The band of the bend of SH bonded to Si and Zn (the lower in wavenumber of 2 such; one mode per cell) at the reacting site after the step S-H* + SiMe3(NMe2) → S-SiMe3* + HNMe2 on ZnS(110) (B3 structure) with a partially dissociated H₂S layer (1:1 with surface Zn, one-third present as SH + H) (slab model with a cell area of 1.2 nm²) was studied in rev-vdW-DF2 (remark: not checked against measurements; the product may have lower forms), where its out-of-plane IR intensity per cell equals 0.0 km/mol.

Within B3LYP-D4/C-PCM, the second transition state in the aqueous cleavage of the Al-N bond of AlF2(H2O)-NHAl(OH)2(H2O) (a cluster model of AlN) by HCl (3 further explicit waters, etchant at 1 mol/L, its parts already together, a path on which the metal first binds the new group; at this point: Al-N breaks) is found to have an Al-N bond distance (bond to the leaving group) of 2.978 Å and a modulus of the imaginary frequency ωi of 93 cm⁻¹.